Simulation summary

substrate-free SnO₂ film (tetragonal rutile, P42/mnm) with (110) orientation and 4 layers of cations, 2×1 periodicity, each surface with 1 × (3 O swapped for 2 N) per 43 Å² cell
functional: r2SCAN+rVV10
remark: not checked against measurements; the k-mesh can miss a band edge
E_vac − E_CBM(bulk) averaged over both faces: 6.01 eV

freestanding Hf₀.₅Zr₀.₅O₂ membrane with (211) faces and 5 cation layers, derived from the antipolar orthorhombic Pbca polymorph, (hkl) in the 10.0 × 5.2 × 5.1 Å cell setting, Hf/Zr ordered in alternate planes, in-plane ε_xx = ε_yy = +1.5%, no adsorbates
functional: r2SCAN+rVV10
remark: not checked against measurements; it may have no barrier to the lower form; only metastable; the k-mesh can miss a band edge
bulk-referenced EA on the higher-vacuum-level side of the slab: 2.98 eV
depth of the bulk conduction band minimum below vacuum on the lower-vacuum-level side: 2.93 eV

unsupported (010) nanosheet of 9 cation layers taken from the θ polymorph of Al₂O₃ (C2/m), hkl relative to a 11.8 Å × 2.9 Å × 5.6 Å cell, unpassivated
functional: one-shot HSE06 on r2SCAN+rVV10 orbitals and geometries
remark: not checked against measurements; the k-mesh can miss a band edge
E_vac − E_CBM(bulk) averaged over both faces: 2.78 eV

brookite TiO₂(210) (Pbca, free-standing slab, 4 cation layers), indexing cell 9.2 Å × 5.4 Å × 5.1 Å, H₂O uptake of 7 per 73 Å² per side
functional: r2SCAN+rVV10
remark: not checked against measurements; some molecules are loosely bound and turn easily; sensitive to the arrangement of H; the k-mesh can miss a band edge
E_vac − E_CBM(bulk) averaged over both faces: 4.03 eV